With PBE, we obtain for the (010) surface of Sc3AlN4 [C2/m] (6.2 Å film) a theoretical direct band gap of 1.365 eV.